First-principles data

MVS run on rhombohedral SrCaS2O8 in R-3, #148, uniaxial strain ∥ [0001]: -0.8% finished: conduction-band effective mass = 0.50 m₀
r2SCAN run on orthorhombic Lu3NbO7 in Pnma, #62 (remark: doubtful) finished: conduction-band effective mass = 2.49 m₀
r2SCAN run on He in Im-3m, at 2 GPa finished: conduction-band effective mass = 1.00 m₀
GLLB-SC run on monoclinic Pb2MgZn3S6 in Pm, #6, in the unit cell of Cd2MgZn3S6 (remark: doubtful) finished: conduction-band effective mass = 0.22 m₀
r2SCAN run on trigonal NaSrSbCl6 in P312, #149 finished: conduction-band effective mass = 1.20 m₀
r2SCAN run on monoclinic AgAuSrO2 in C2/c, #15 finished: conduction-band effective mass = 0.88 m₀
TASK run on tetragonal Li2ZnSiTe4 in I-4, #82 finished: conduction-band effective mass = 0.77 m₀
rVV10 run on monoclinic C2H8NO2P in P21/c, #14 finished: conduction-band effective mass = 0.83 m₀
PBEsol run on orthorhombic InGa3Al2N6 in C222, #21 finished: conduction-band effective mass = 0.19 m₀
HSE06 run on MgBeSi2As4 in I-4, -3% biaxial strain in the (001) plane, other dimensions held (remark: doubtful) finished: conduction-band effective mass = 0.33 m₀
SCAN run on trigonal Mg3Cd2HgSe6 in P3m1, #156 finished: conduction-band effective mass = 0.13 m₀
HSEsol run on monoclinic Ag2MgZrSeS3 in Pm, #6 finished: conduction-band effective mass = 0.57 m₀